Computed values

r²SCAN run on YSc2N3 (P21/m), neutral N vacancy (next to 5 Sc and 1 Y), 24-atom cell finished: theoretical maximum bandgap in the neighbourhood of the Fermi energy = 0.511 eV, theoretical E_LUMO − E_HOMO = 0.000 eV
HSE06 run on ordered Hf0.75Ti0.25Se2, nanosheet finished: theoretical maximum bandgap in the neighbourhood of the Fermi energy = 0.900 eV, theoretical E_LUMO − E_HOMO = 0.900 eV
PBEsol+DMFT run on HZn2BO4 (P21), Fe substituting for Zn (site 2 of 2), 1 in 8 finished: largest paramagnetic-state d-shell local moment at long times = 3.862 Bohr magnetons, largest instantaneous d-shell magnetic moment = 3.880 Bohr magnetons
PET-OMat-S (machine-learned potential) run on MgPd12Sc3 (P4/mmm, no. 123), neutral magnesium-on-palladium antisite defect (site 1 of 5), vs. pure elements, 32 atoms/cell finished: E_form = 0.03 eV
r2SCAN+rVV10 run on Ca2NiSn2 (C2/m), As substituting for Sn (9-fold site), 1 in 12 finished: substitution energy E_sub = -1.04 eV
PET-OMat-S (machine-learned potential) run on Ge2MgSrZn2 (P-3m1, no. 164), (11-20)-oriented surface, 4.3 Å thin film finished: surface energy per unit area = 0.58 J/m²
PBEsol run on CoPTe (P213, no. 198) finished: theoretical direct band gap = 0.599 eV
HSE06 run on Ca4Au3Bi (R-3m) finished: bulk modulus B = 39 GPa